Computed values

formula  case  method  remark  result  measured
polar orthorhombic (Pca21) HfO2 with Y on 6.25% of the cation sites, Si on 3.12% of the cation sites and compensating vacancies on 1.56% of the O sites  stress-free, one quasi-random Hf29Y2SiO63 cell, uniform polarization reversal with the polar and spacer layers swapping roles  HSE06 on r²SCAN+rVV10 geometries  includes an atom's hop to another site; another path to the same state is lower  theoretical E_gap (at the transition state) 5.82 eV  -
wurtzite Al0.67Sc0.33N with 8.33% Y on the cation sublattice  stress-free, Al28Sc16Y4N48 SQS supercell, one configuration  DFT-HSE06  this method missed its lab check  theoretical E_gap (counting any defect levels) 4.37 eV  -
wurtzite Zn0.67Mg0.33O with La on 8.33% of the cation sites and compensating vacancies on 4.17% of the cation sites  stress-free, one quasi-random Zn26Mg16La4O48 cell  DFT-PBEsol  the same calculation in HSE06 missed its lab check  theoretical E_gap (counting any defect levels) 1.64 eV  -
rutile cell of 8 TiO2 formula units in which germanium replaces 1 of the titanium atoms  (110) film coherently strained to MoO2, space group Cm  DD-PBE0 on r²SCAN+rVV10 geometries  not checked against measurements; for one orientation of the dopants  theoretical E_gap 3.51 eV  -
ZB GaN containing 4.17% magnesium and 2.08% niobium (cation basis)  stress-free, Ga45Mg2NbN48 SQS supercell, one configuration  DFT-r2SCAN  the same calculation in HSE06 missed its lab check  theoretical E_gap (counting any defect levels) 1.87 eV  -
bulk Zn0.67Mg0.33O in the B4 (wurtzite) phase  ordered alloy with zigzag chains of the rarer cation, stress-free  PBEsol on r²SCAN+rVV10 geometries  not checked against measurements  theoretical E_gap 1.62 eV  -
180° domain wall parallel to (21-30) in LiI (wurtzite, P6_3mc)  kinked IDB*, kink spacing 2½ cells, migrating by kink motion  HSE06 on r²SCAN+rVV10 geometries  not checked against measurements; small changes of the gap are unreliable  theoretical E_gap (of a single domain, on the supercell's k-mesh) 5.41 eV; theoretical E_gap (with the walls, on the supercell's k-mesh) 5.38 eV; VBM position relative to the single-domain VBM 0.04 eV; conduction band minimum relative to that of a single domain 0.01 eV  -
polar orthorhombic (Pca21) ZrO2 with Ge on 6.25% of the cation sites  film orientation (111), -2% biaxial strain, Zr30Ge2O64 simulation cell, one quasi-random structure  DFT-r2SCAN  not checked against measurements  theoretical E_gap (counting any defect levels) 4.35 eV  -
orthorhombic lanthanum lutetium oxide  -  DFT (LDA)  this method missed its lab check; 4f levels left out  theoretical E_gap 4.44 eV  optical gap = 5.6 eV (perovskite)
In-doped layered hexagonal AlN (16.7% of cation sites, layers held flat)  epitaxial constraint: wurtzite-phase (0001), biaxial strain +1%, single quasirandom configuration, Al40In8N48  DFT (LDA)  the same calculation in HSE06 missed its lab check  theoretical E_gap (counting any defect levels) 2.54 eV  -
stack of MoSe2, MoSe2 and WSe2 (bottom to top) in AbA BaB CbC stacking  atomic planes listed from the bottom, A/B/C for anions, layers strained to share one in-plane unit cell  DFT (LDA)  not checked against measurements  theoretical E_gap 0.96 eV  -
rock salt GaN with Dy on 8.33% of the cation sites  stress-free, one quasi-random Ga44Dy4N48 cell  r²SCAN+rVV10  the same calculation in HSE06 missed its lab check; 4f levels left out  theoretical E_gap (counting any defect levels) 1.10 eV  -